Compound  Space group  Case  Functional  Seebeck coefficient at 600 K and a carrier concentration of 1e+18 cm⁻³ [uV/K]  Seebeck coefficient at 600 K and a carrier concentration of 1e+19 cm⁻³ [uV/K]  Seebeck coefficient at 600 K and a carrier concentration of 1e+20 cm⁻³ [uV/K]  Seebeck coefficient at 600 K and a carrier concentration of 1e+21 cm⁻³ [uV/K]
ordered Mg0.5Cd0.5SnP2  I-4  hole transport  r2SCAN + spin-orbit coupling  652  454  265  106